crystal; space group; system; method; remark; result; experiment
NbW7; R-3m; neutral niobium-on-tungsten antisite (Nb(W)) (site 2 of 3), 32-atom simulation cell; DFT-r2SCAN; -; "average outward displacement of the defect's nearest neighbors 0.015 Å; maximum host-atom displacement Δr_max 0.016 Å"; -
CoPt2; I4/mmm; (100) surface, slab thickness = 4.0 Å; DFT-r2SCAN; -; E_vac − E_F 4.70 eV; -
Tc2P3; C2/m; (100) surface, slab thickness = 10.2 Å; vdW-DF2; doubtful: it includes the strain energy of another functional's geometry; γ_surf 0.75 J/m²; -
Mg2CdHgTeSe3; P1; -; PET-OMAD-S (machine-learned potential); -; K_0 44 GPa; -
La6GaSb2; P-62m; -; SevenNet-l3i5 (machine-learned potential); -; K_0 57 GPa; -
TiNb12Al3; Pmmm; neutral niobium vacancy (V(Nb)) (site 2 of 5), 32-atom simulation cell; HISS; -; density of states within about 0.4 eV of the Fermi energy 0.754 states/eV per atom; -
ZnTiO3; Cmc21; (010) surface, slab thickness = 13.7 Å; WC; doubtful: it includes the strain energy of another functional's geometry; γ_surf 0.75 J/m²; -
Ti2Sn2SSe7; P1; neutral tin vacancy (V(Sn)) (next to 6 Se), 36-atom cell, chemical potentials of the pure elements; HSE06+D3(BJ); doubtful: it includes the strain energy of another functional's geometry; defect formation energy 2.60 eV; -
γ-InSe; R3m; Au substituting for In (site 2 of 2), 1 in 14; r²SCAN+rVV10; -; "computed largest energy gap near the Fermi level 0.336 eV; computed energy gap between occupied and unoccupied states 0.218 eV"; undoped InSe (γ, R3m): band gap 1.26 eV (single crystal, 300 K, direct)
Y6AlSb2; P-62m; (10-10) surface, slab thickness = 14.1 Å; DFT-r2SCAN; -; "average nearest-neighbor distance ⟨d_NN⟩ 3.077 Å; film thickness measured between the outermost atomic centers 12.17 Å; shortest nearest-neighbor distance 3.005 Å"; -
Y3SeS2; P-3m1; neutral N interstitial, 24-atom cell, from the pure elements; DFT (LDA); doubtful: it includes the strain energy of another functional's geometry; defect formation energy -1.25 eV; -
Y2AuP2O; C2/m; -; DFT-HSE06; doubtful: it includes the strain energy of another functional's geometry; formation energy per atom -1.82 eV atom⁻¹; -